Relaxed structures from a DFT study of these cases:
- C on O's site with added H near the interface of amorphous Al2O3 on amorphous In3GaZn2O8
- C on O's site near the interface of amorphous Al2O3 on amorphous In3GaZn2O8

They can include metastable forms and reference structures, such as a clean host or a free molecule. Learned potentials proposed many of the starting structures, and made any amorphous part.

A periodic cell (Al52CGa10HIn30O157Zn20, charge +4, net moment 1 μB), relaxed in HSE06:
271
Lattice="11 0 0 0 11 0 0 0 26.1985" pbc="T T T"
O 0.288 10.042 0.243
O 7.551 9.467 0.292
In 8.255 3.471 0.465
Zn 3.546 0.376 0.742
In 2.618 3.802 0.665
O 5.579 7.211 0.658
Zn 6.857 0.196 0.811
Ga 5.791 5.335 1.047
O 9.274 5.102 1.118
In 3.505 7.496 1.091
O 1.346 7.705 1.149
In 9.397 9.1 1.106
O 6.027 3.178 1.175
O 3.92 5.253 1.431
In 0.11 6.023 1.362
Zn 0.097 2.459 1.614
O 3.285 9.707 1.749
O 9.24 2.257 1.823
O 3.34 2.054 1.931
Zn 1.351 9.686 1.94
O 1.109 4.007 2.28
O 9.522 7.476 2.413
O 5.881 0.135 2.514
O 0.891 0.829 2.609
O 8.923 10.479 2.71
In 5.393 2.147 2.821
O 6.573 5.675 2.802
Zn 8.52 5.728 2.771
O 4.014 7.319 3.162
Zn 4.214 5.227 3.401
Ga 2.384 1.553 3.467
In 4.379 9.541 3.521
Ga 10.406 0.121 3.567
O 0.298 9.441 3.629
Zn 9.016 2.688 3.662
O 0.641 6.517 3.687
O 7.249 1.974 3.971
Ga 10.265 7.749 4.111
O 4.765 3.547 4.246
O 9.605 4.485 4.164
In 7.367 10.742 4.229
O 3.572 0.403 4.328
In 0.759 4.474 4.322
Zn 2.417 7.159 4.285
O 6.201 9.014 4.284
In 6.473 6.982 4.539
O 10.17 1.452 4.809
O 1.828 2.618 4.899
O 2.702 5.32 4.854
O 8.583 7.139 5.003
O 3.072 8.756 5.253
Zn 1.298 9.479 5.298
In 6.509 2.815 5.684
O 6.923 4.911 5.709
O 8.865 10.225 5.776
O 10.91 8.107 5.893
Zn 4.42 0.522 6.046
In 3.357 3.829 6.014
O 6.426 0.54 6.073
In 8.986 5.047 6.081
O 5.321 7.037 6.298
Zn 1.31 1.592 6.526
In 9.453 0.97 6.747
O 4.688 2.399 6.66
O 0.199 4.749 6.677
O 1.07 10.687 6.731
O 8.389 2.904 6.848
In 8.915 8.444 6.876
Zn 0.429 6.641 7.05
In 4.019 8.361 7.125
Zn 5.898 5.488 7.241
O 9.349 6.463 7.6
O 2.267 2.933 7.665
O 4.334 10.432 7.712
O 1.89 7.781 7.839
O 4.227 4.787 8.046
O 10.979 1.734 8.078
O 7.201 8.861 8.053
Ga 0.959 9.434 8.07
In 6.49 10.859 8.083
O 8.434 0.656 8.627
In 0.449 3.733 8.57
O 10.265 9.017 8.648
In 4.11 2.655 8.667
In 7.806 2.851 8.868
O 6.876 4.835 8.89
O 5.966 1.775 9.053
Zn 8.551 5.8 9.205
O 4.329 8.132 9.265
Zn 1.161 0.948 9.575
O 9.533 4.09 9.641
O 1.792 10.09 9.571
Zn 2.395 7.444 9.713
In 4.942 5.375 9.922
In 6.592 8.318 9.933
In 3.85 10.247 9.921
O 2.973 1.492 10.229
Ga 10.2 8.189 10.323
O 5.981 10.299 10.279
O 1.469 4.049 10.415
O 8.559 7.3 10.425
In 9.11 0.314 10.552
O 4.625 3.482 10.674
O 0.659 7.129 10.681
O 10.832 1.442 10.914
O 7.954 2.074 10.98
O 3.284 6.289 11.041
Zn 5.939 1.901 11.056
O 6.088 6.617 11.064
Ga 2.892 3.106 11.244
O 9.765 9.594 11.461
In 9.168 3.612 11.653
In 1.485 5.579 11.936
O 3.712 9.565 11.987
Zn 7.895 6.741 12.245
In 4.56 7.51 12.233
O 5.352 1.23 12.729
Ga 0.085 1.488 12.717
O 6.267 8.555 12.749
O 2.699 3.98 12.839
O 8.065 4.871 12.794
Zn 5.576 10.346 12.761
O 10.559 3.221 13.107
O 9.844 0.364 13.389
H 2.693 1.42 13.384
Ga 9.885 9.387 13.422
O 8.76 7.864 13.539
In 2.455 9.255 13.589
O 0.433 5.682 13.749
O 0.536 8.513 13.804
O 3.381 7.366 13.857
C 1.794 1.254 13.998
O 5.761 3.802 14.186
Ga 6.019 1.958 14.27
Zn 3.92 4.274 14.285
Al 7.586 4.216 14.406
O 1.671 0.029 14.492
O 7.823 2.373 14.469
Al 10.877 4.206 14.581
O 1.358 2.254 14.689
In 7.168 8.541 14.685
O 6.384 10.475 14.71
Al 0.574 7.064 14.854
O 9.283 9.794 15.223
In 9.082 0.906 15.341
O 9.299 4.428 15.397
O 7.216 5.673 15.439
O 3.104 9.271 15.61
O 4.038 5.673 15.787
Al 3.62 7.523 15.758
O 1.906 6.785 15.941
O 5.592 7.622 15.931
O 5.27 1.52 15.96
O 10.228 7.137 15.986
O 3.072 3.414 16.25
O 0.771 4.263 16.151
Al 8.761 6.153 16.258
Al 5.698 5.784 16.413
Al 1.972 10.37 16.374
Al 6.1 10.997 16.36
Al 2.379 5.118 16.502
O 10.382 2.11 16.559
Al 1.303 2.532 16.561
Al 9.809 8.798 16.567
O 8.115 8.022 16.753
O 7.758 0.321 16.897
O 2.102 1.014 16.899
O 0.404 9.618 16.913
Al 4.537 2.779 17.002
Al 9.504 3.533 17.243
O 5.663 4.127 17.245
O 5.477 9.726 17.397
Al 6.479 8.139 17.533
O 8.783 5.155 17.737
O 7.909 2.842 17.83
O 3.764 7.638 17.801
O 6.472 6.321 18.035
Al 7.126 4.425 18.213
O 2.631 10.144 18.193
O 2.315 5.251 18.271
Al 7.814 1.194 18.415
Al 4.094 9.256 18.377
O 4.16 1.977 18.5
O 1.384 2.622 18.564
Al 2.52 1.07 18.726
Al 0.857 9.578 18.669
Al 2.619 6.865 18.905
O 10.2 3.489 19.007
O 10.099 9.087 19.135
O 6.379 0.564 19.197
Al 1.084 4.338 19.231
O 1.271 7.947 19.154
O 9.302 0.866 19.319
O 6.744 8.488 19.267
O 0.819 0.23 19.432
Al 10.844 1.84 19.42
O 0.011 5.723 19.468
Al 7.143 6.773 19.758
O 7.414 4.714 19.939
Al 9.361 5.025 19.861
Al 10.605 7.418 19.898
Al 5.007 1.518 20.033
O 8.872 6.804 19.988
O 4.471 9.31 20.149
Al 9.419 10.321 20.21
Al 6.311 9.954 20.326
O 3.255 0.858 20.435
O 3.39 6.695 20.482
O 1.864 4.242 20.885
O 5.876 6.37 20.937
O 5.85 2.807 21.014
O 7.929 10.194 21.044
O 0.457 1.921 21.13
Al 4.769 7.739 21.293
Al 0.956 0.197 21.389
O 5.489 0.338 21.406
Al 6.077 4.612 21.391
O 2.023 9.776 21.488
Al 3.737 10.44 21.498
O 9.774 4.622 21.563
O 0.06 7.452 21.608
O 10.407 10.396 21.634
Al 2.913 5.479 21.658
O 6.117 8.789 21.952
Al 1.331 3.054 22.098
Al 6.476 1.649 22.343
O 4.316 4.568 22.263
Al 1.626 8.14 22.372
Al 0.015 5.752 22.472
O 3.561 8.211 22.566
O 8.133 2.291 22.703
O 1.789 6.278 22.743
Al 7.508 9.574 22.654
O 7.133 4.837 22.873
O 2.716 2.415 23.045
Al 8.787 4.111 22.97
O 0.966 0.433 23.317
O 0.545 4.016 23.293
O 3.905 10.872 23.302
O 8.955 8.922 23.443
Al 10.428 10.026 23.358
O 6.963 0.077 23.542
Al 4.11 3.376 23.556
O 5.542 2.346 23.726
O 9.735 5.883 23.717
O 0.702 8.823 23.848
Al 2.574 0.83 23.854
O 4.971 6.437 24.147
Al 4.104 7.906 24.209
Al 8.55 1.554 24.279
Al 6.526 5.769 24.268
Al 5.356 10.805 24.336
Al 9.219 7.396 24.391
O 9.815 0.323 24.531
O 9.304 3.358 24.618
O 7.526 7.144 24.832
O 5.349 9.102 24.811
Al 0.05 3.798 24.952
O 4.008 3.376 25.34
O 2.779 8.053 25.347
Al 0.454 0.573 25.386
O 2.261 0.553 25.522
Al 5.676 2.557 25.622
O 6.616 4.648 25.641
Al 0.978 8.398 25.61
O 7.452 1.768 25.678
O 10.237 7.736 25.797
Al 6.524 8.229 25.814
O 5.159 0.739 25.851
O 0.39 2.287 25.862
O 1.008 4.894 25.954

A periodic cell (Al52CGa10HIn30O157Zn20, charge +3), relaxed in HSE06:
271
Lattice="11 0 0 0 11 0 0 0 26.1985" pbc="T T T"
O 0.289 10.073 0.211
O 7.563 9.484 0.268
In 8.244 3.479 0.48
Zn 3.594 0.32 0.722
In 2.637 3.725 0.713
O 5.583 7.198 0.658
Zn 6.861 0.214 0.802
Ga 5.778 5.314 1.06
In 3.508 7.487 1.098
O 1.357 7.78 1.131
In 9.409 9.2 1.097
O 6.033 3.174 1.189
O 9.221 5.107 1.187
In 10.943 6.24 1.227
O 3.899 5.238 1.423
Zn 0.088 2.298 1.585
O 3.317 9.664 1.734
O 9.236 2.245 1.803
O 3.428 1.963 1.854
Zn 1.375 9.752 1.949
O 9.483 7.528 2.349
O 5.911 0.11 2.503
O 1.379 3.455 2.499
O 0.908 0.706 2.633
O 8.924 10.505 2.72
In 5.37 2.111 2.835
O 6.542 5.654 2.812
Zn 8.495 5.713 2.865
O 4.004 7.279 3.171
Ga 2.324 1.728 3.388
Zn 4.188 5.212 3.409
O 0.604 6.421 3.531
In 4.345 9.583 3.542
Ga 10.416 0.055 3.63
O 0.275 9.364 3.62
Zn 9.01 2.625 3.654
O 7.226 1.968 3.971
Ga 10.253 7.685 4.056
O 4.703 3.534 4.234
O 9.606 4.419 4.172
Zn 2.371 7.129 4.236
In 7.348 10.727 4.229
O 3.586 0.497 4.264
In 0.742 4.412 4.301
O 6.16 9.011 4.301
In 6.412 6.971 4.529
O 10.146 1.412 4.823
O 2.63 5.313 4.879
O 8.555 7.055 4.893
O 1.811 2.587 4.991
O 3.041 8.743 5.213
Zn 1.253 9.411 5.302
In 6.485 2.791 5.694
O 6.899 4.876 5.722
O 10.892 7.989 5.831
O 8.866 10.176 5.753
Zn 4.388 0.533 6.016
In 3.311 3.822 6.046
O 6.415 0.527 6.071
In 8.969 4.961 6.092
O 5.272 6.997 6.285
Zn 1.307 1.536 6.549
O 4.668 2.401 6.664
O 0.161 4.7 6.715
O 1.012 10.627 6.719
In 9.433 0.916 6.774
In 8.891 8.393 6.846
O 8.367 2.859 6.852
Zn 0.405 6.583 7.063
In 3.99 8.349 7.107
Zn 5.866 5.459 7.25
O 9.274 6.425 7.559
O 2.251 2.892 7.709
O 4.301 10.419 7.674
O 1.874 7.739 7.81
O 7.159 8.822 8.003
O 10.965 1.689 8.051
O 4.189 4.779 8.062
Ga 0.939 9.384 8.067
In 6.466 10.835 8.083
In 0.427 3.674 8.605
O 10.249 8.907 8.584
O 8.417 0.61 8.662
In 4.089 2.634 8.682
In 7.786 2.809 8.875
O 6.831 4.797 8.901
O 5.939 1.746 9.048
Zn 8.508 5.765 9.187
O 4.285 8.12 9.248
Zn 1.14 0.894 9.569
O 9.503 4.07 9.618
O 1.766 10.037 9.561
Zn 2.359 7.401 9.701
In 6.546 8.284 9.89
In 3.823 10.237 9.925
In 4.898 5.346 9.953
O 2.972 1.421 10.235
O 5.955 10.264 10.242
Ga 10.169 8.124 10.282
O 1.485 3.976 10.428
O 8.507 7.271 10.395
O 0.606 7.023 10.618
In 9.076 0.32 10.653
O 4.595 3.444 10.681
O 10.807 1.441 10.836
O 7.906 2.085 10.977
Zn 5.913 1.891 11.057
O 3.245 6.282 11.058
O 6.028 6.625 11.069
Ga 2.88 3.013 11.294
O 9.79 9.542 11.399
In 9.127 3.621 11.645
In 1.458 5.504 11.932
O 3.674 9.594 12.001
Zn 7.845 6.755 12.236
In 4.496 7.536 12.248
Ga 0.162 1.481 12.636
O 5.348 1.229 12.737
O 8.021 4.889 12.777
O 6.22 8.553 12.764
Zn 5.534 10.345 12.8
O 2.723 3.945 12.855
O 10.557 3.241 12.993
O 9.757 0.392 13.212
Ga 9.898 9.402 13.356
O 8.74 7.896 13.498
In 2.403 9.373 13.626
O 0.532 8.471 13.742
H 2.651 1.578 13.77
O 0.532 5.581 13.8
O 3.335 7.45 13.882
C 1.598 1.367 13.973
O 5.773 3.808 14.208
Ga 6.032 1.964 14.268
Zn 3.918 4.258 14.32
O 7.839 2.376 14.445
Al 7.612 4.213 14.396
O 1.492 0.079 14.562
Al 0.004 4.018 14.578
In 7.172 8.558 14.672
O 6.385 10.49 14.71
O 1.071 2.373 14.79
Al 0.615 7.028 14.813
O 9.351 9.848 15.15
In 9.151 0.941 15.285
O 9.361 4.381 15.363
O 7.258 5.674 15.436
O 3.09 9.326 15.634
O 4.048 5.711 15.789
Al 3.608 7.563 15.756
O 10.24 7.155 15.913
O 5.613 7.646 15.93
O 5.296 1.546 15.969
O 1.903 6.806 15.973
O 3.085 3.451 16.228
Al 8.84 6.101 16.189
O 0.731 4.291 16.304
Al 1.929 10.456 16.324
Al 6.136 0.026 16.359
Al 5.72 5.816 16.398
Al 2.375 5.143 16.531
Al 9.834 8.821 16.477
Al 1.301 2.555 16.598
O 10.367 2.059 16.693
O 8.142 8.104 16.717
O 7.801 0.356 16.864
O 2.143 1.066 16.923
O 0.394 9.646 16.928
Al 4.556 2.817 16.991
Al 9.567 3.564 17.247
O 5.686 4.165 17.245
O 5.505 9.757 17.399
Al 6.521 8.175 17.519
O 8.832 5.189 17.715
O 7.944 2.887 17.833
O 3.778 7.672 17.801
O 6.516 6.356 18.026
Al 7.168 4.466 18.192
O 2.634 10.186 18.209
O 2.359 5.273 18.305
Al 4.098 9.298 18.349
Al 7.864 1.23 18.381
O 4.191 2.024 18.498
O 1.415 2.646 18.609
Al 2.551 1.098 18.731
Al 0.875 9.606 18.672
Al 2.644 6.898 18.91
O 10.23 3.531 19.043
O 6.423 0.599 19.179
Al 1.104 4.367 19.242
O 1.302 7.98 19.176
O 10.141 9.114 19.202
O 9.317 0.903 19.343
O 6.784 8.518 19.262
Al 10.864 1.87 19.421
O 0.831 0.257 19.461
O 0.044 5.76 19.497
Al 7.178 6.802 19.746
O 7.451 4.747 19.931
Al 9.398 5.051 19.885
Al 10.634 7.455 19.92
Al 5.05 1.554 20.012
O 8.902 6.826 20.017
O 4.498 9.342 20.135
Al 9.445 10.361 20.222
Al 6.342 9.99 20.298
O 3.299 0.892 20.43
O 3.415 6.724 20.489
O 1.869 4.28 20.917
O 5.906 6.401 20.928
O 5.882 2.842 21.008
O 7.951 10.213 21.047
O 0.469 1.952 21.156
Al 4.792 7.77 21.277
Al 0.966 0.23 21.398
O 5.53 0.373 21.392
Al 6.112 4.646 21.378
O 2.051 9.823 21.516
Al 3.771 10.477 21.478
O 9.816 4.638 21.594
O 0.089 7.479 21.636
Al 2.938 5.508 21.666
O 10.419 10.435 21.66
O 6.126 8.818 21.954
Al 1.343 3.084 22.122
Al 6.495 1.684 22.332
O 4.342 4.594 22.261
Al 1.657 8.171 22.377
Al 0.052 5.775 22.494
O 3.584 8.229 22.563
Al 7.52 9.592 22.642
O 8.154 2.316 22.71
O 1.822 6.307 22.766
O 7.164 4.862 22.872
O 2.746 2.427 23.035
Al 8.812 4.122 22.985
O 3.95 10.89 23.285
O 0.988 0.473 23.351
O 0.6 4.044 23.358
O 8.956 8.919 23.445
Al 10.418 10.024 23.358
O 6.998 0.098 23.542
Al 4.131 3.399 23.551
O 5.567 2.376 23.72
O 9.77 5.896 23.743
Al 2.622 0.845 23.848
O 0.718 8.86 23.852
O 4.99 6.445 24.146
Al 4.128 7.915 24.201
Al 8.546 1.548 24.276
Al 6.537 5.768 24.275
Al 5.391 10.805 24.324
Al 9.225 7.403 24.392
O 9.814 0.323 24.516
O 9.321 3.371 24.639
O 5.375 9.104 24.808
O 7.545 7.131 24.857
Al 0.061 3.79 24.999
Al 0.496 0.569 25.305
O 4.005 3.378 25.335
O 2.802 8.06 25.335
O 2.304 0.517 25.507
Al 5.683 2.573 25.623
O 6.599 4.631 25.635
Al 1.022 8.463 25.604
O 7.462 1.778 25.679
O 5.187 0.741 25.827
O 0.432 2.257 25.844
O 10.265 7.74 25.795
Al 6.535 8.224 25.827
O 0.937 4.829 26.152

A periodic cell (Al52CGa10HIn30O157Zn20, charge +2, net moment 1 μB), relaxed in HSE06:
271
Lattice="11 0 0 0 11 0 0 0 26.1985" pbc="T T T"
O 0.329 10.06 0.217
O 7.537 9.465 0.256
In 8.253 3.521 0.394
O 5.534 7.177 0.609
In 2.588 3.756 0.652
Zn 6.91 0.219 0.799
Zn 3.594 0.342 0.771
O 9.254 5.165 1.031
Ga 5.745 5.298 1.04
O 6.002 3.2 1.142
In 3.475 7.467 1.103
O 1.323 7.711 1.15
In 9.384 9.095 1.078
O 3.874 5.221 1.425
In 0.106 6.018 1.41
Zn 0.063 2.445 1.609
O 9.194 2.265 1.724
O 3.27 9.675 1.755
O 3.302 2.04 1.932
Zn 1.334 9.707 1.95
O 1.059 3.994 2.292
O 5.846 0.137 2.443
O 9.467 7.496 2.413
O 0.866 0.82 2.572
O 8.856 10.5 2.591
Zn 8.469 5.738 2.71
In 5.364 2.139 2.767
O 6.531 5.665 2.755
O 3.934 7.264 3.169
Zn 4.112 5.158 3.416
Ga 10.333 0.118 3.473
Ga 2.342 1.553 3.485
Zn 8.877 2.722 3.545
O 0.575 6.523 3.646
O 0.246 9.459 3.639
In 4.261 9.457 3.582
O 7.168 1.961 3.971
O 9.438 4.507 4.034
Ga 10.205 7.756 4.117
In 7.248 10.707 4.142
O 4.712 3.489 4.196
O 6.135 8.942 4.189
O 3.464 0.327 4.321
In 0.64 4.456 4.32
Zn 2.331 7.105 4.299
In 6.405 6.918 4.549
O 10.043 1.479 4.63
O 1.766 2.584 4.922
O 2.67 5.272 4.856
O 8.527 7.152 5.008
O 2.959 8.692 5.26
Zn 1.202 9.502 5.356
In 6.293 2.897 5.608
O 8.745 10.191 5.642
O 6.831 5.006 5.663
O 10.816 8.144 5.919
O 6.264 0.483 5.985
In 8.938 5.021 6.039
Zn 4.266 0.518 6.061
In 3.094 3.865 6.219
O 0.092 4.848 6.317
O 5.251 7.045 6.33
In 9.129 1.076 6.472
Zn 1.154 1.579 6.529
O 4.507 2.403 6.643
O 8.096 2.965 6.766
In 8.819 8.415 6.813
O 1.248 10.654 6.858
Zn 0.355 6.593 7.039
In 3.876 8.276 7.149
Zn 5.86 5.5 7.283
O 10.612 1.904 7.577
O 9.322 6.454 7.64
O 4.261 10.331 7.711
O 2.134 2.796 7.837
O 1.78 7.76 7.881
In 6.408 10.77 7.967
O 4.147 4.752 8.052
O 7.196 8.803 8.087
Ga 0.937 9.468 8.183
O 8.3 0.608 8.384
In 4.035 2.586 8.713
O 10.188 9.243 8.819
In 7.735 2.785 8.856
O 6.809 4.822 8.902
O 5.894 1.693 8.983
In 0.357 2.99 9.12
Zn 8.614 5.603 9.227
O 4.328 8.004 9.298
O 9.429 3.841 9.708
Zn 2.308 7.497 9.816
O 1.844 9.685 9.8
In 3.913 10.132 9.906
In 4.825 5.316 9.967
In 6.557 8.229 9.974
In 9.319 0.087 10.086
O 5.989 10.261 10.232
Ga 10.102 8.1 10.315
O 3.131 1.188 10.373
O 10.891 1.349 10.44
O 8.484 7.204 10.41
O 1.742 3.792 10.499
O 0.498 6.969 10.557
O 4.617 3.402 10.681
Zn 1.406 0.265 10.857
Zn 6.045 1.381 10.937
O 7.995 1.635 10.866
O 5.986 6.538 11.14
O 3.138 6.231 11.159
Ga 3.044 2.795 11.372
O 9.805 9.534 11.515
In 1.221 5.419 11.769
In 9.184 2.967 11.857
O 3.671 9.52 12.032
Zn 7.845 6.383 12.139
In 4.469 7.472 12.302
O 10.798 4.029 12.418
O 7.932 4.528 12.589
O 5.263 1.222 12.683
O 6.197 8.581 12.695
Zn 5.421 10.328 12.884
O 2.772 3.389 13.147
Ga 0.757 1.021 13.185
Ga 9.88 8.931 13.284
O 10.009 1.514 13.36
O 8.641 7.566 13.49
In 2.383 9.322 13.648
O 0.568 8.251 13.651
C 2.063 2.41 13.867
O 0.993 5.592 13.95
O 3.401 7.448 14.008
O 5.648 3.868 14.146
Al 10.945 4.196 14.137
Ga 5.894 2.017 14.197
Al 7.492 4.2 14.262
H 2.762 1.809 14.452
O 7.686 2.41 14.46
Zn 3.88 4.423 14.496
O 1.242 10.831 14.53
In 7.102 8.517 14.589
O 1.133 2.97 14.739
O 6.338 10.472 14.687
O 9.419 9.92 14.798
Al 0.739 7.011 14.914
O 9.459 4.493 15
In 9.142 1.079 15.229
O 7.261 5.658 15.346
O 3.049 9.349 15.679
O 10.198 7.221 15.805
O 5.249 1.579 15.928
O 4.053 5.758 15.934
Al 8.952 5.952 15.931
Al 3.633 7.614 15.868
O 5.622 7.668 15.939
O 1.907 6.854 16.185
Al 1.805 10.481 16.245
Al 6.146 0.068 16.316
O 3.045 3.527 16.321
Al 9.771 8.933 16.275
Al 5.777 5.856 16.421
O 10.426 2.118 16.605
Al 1.256 2.635 16.637
O 8.083 8.451 16.593
Al 2.356 5.192 16.728
O 7.835 0.407 16.788
O 2.079 1.104 16.823
O 0.278 9.691 16.927
Al 4.568 2.855 17
O 0.653 4.34 16.983
O 5.759 4.169 17.223
Al 9.796 3.596 17.389
O 5.495 9.832 17.385
O 8.894 5.16 17.507
Al 6.551 8.274 17.49
O 8.076 2.882 17.824
O 3.832 7.741 17.85
O 6.629 6.411 17.961
Al 7.288 4.45 18.116
O 2.591 10.235 18.186
Al 4.09 9.389 18.349
Al 7.916 1.232 18.355
O 4.199 2.008 18.465
O 2.527 5.309 18.468
Al 2.541 1.088 18.71
O 1.426 2.578 18.694
Al 0.829 9.616 18.671
Al 2.702 6.969 18.971
Al 1.099 4.387 19.131
O 6.463 0.619 19.154
O 10.234 3.507 19.174
O 1.319 8.002 19.164
O 6.817 8.554 19.239
O 9.345 0.889 19.344
O 10.155 9.111 19.284
O 0.816 0.23 19.523
Al 10.893 1.854 19.526
O 0.029 5.768 19.46
Al 7.204 6.823 19.698
O 7.507 4.756 19.863
Al 10.653 7.456 19.922
Al 5.067 1.552 19.985
Al 9.425 5.061 19.972
O 8.915 6.827 20.03
O 4.517 9.371 20.131
Al 6.362 10.003 20.295
Al 9.465 10.367 20.265
O 3.334 0.883 20.399
O 3.427 6.789 20.557
O 1.839 4.308 20.896
O 5.922 6.404 20.869
O 5.902 2.853 20.971
O 7.956 10.241 21.063
O 0.468 1.922 21.238
Al 6.117 4.653 21.336
Al 4.817 7.778 21.308
O 5.554 0.385 21.38
Al 0.958 0.206 21.46
O 2.06 9.828 21.536
Al 3.778 10.484 21.485
O 9.827 4.646 21.639
O 0.13 7.448 21.633
Al 2.931 5.508 21.652
O 10.405 10.44 21.726
O 6.156 8.814 21.947
Al 1.362 3.109 22.102
O 4.346 4.587 22.218
Al 6.497 1.696 22.311
Al 1.679 8.169 22.393
Al 0.086 5.775 22.534
O 3.606 8.292 22.582
O 8.154 2.309 22.698
Al 7.535 9.6 22.652
O 7.163 4.867 22.836
O 1.864 6.314 22.797
O 2.746 2.43 23.02
Al 8.803 4.114 22.988
O 0.619 4.061 23.335
O 3.96 10.929 23.287
O 1.002 0.437 23.414
Al 10.429 10.013 23.421
Al 4.13 3.408 23.525
O 8.956 8.918 23.46
O 7.004 0.099 23.558
O 5.567 2.388 23.693
O 9.784 5.9 23.765
Al 2.63 0.867 23.878
O 0.72 8.823 23.861
O 4.981 6.456 24.073
Al 6.524 5.777 24.237
Al 4.108 7.917 24.215
Al 8.535 1.52 24.264
Al 5.388 10.815 24.34
Al 9.215 7.397 24.411
O 9.819 0.329 24.559
O 9.331 3.365 24.608
O 7.521 7.134 24.835
O 5.351 9.111 24.809
Al 0.066 3.83 24.968
O 4.001 3.389 25.308
Al 0.511 0.593 25.36
O 2.785 8.046 25.354
O 2.327 0.597 25.549
Al 5.675 2.579 25.592
O 6.584 4.636 25.59
Al 0.985 8.409 25.623
O 7.447 1.792 25.652
O 5.172 0.76 25.834
O 10.229 7.777 25.797
Al 6.508 8.219 25.814
O 0.44 2.312 25.858
O 1.013 4.919 25.984
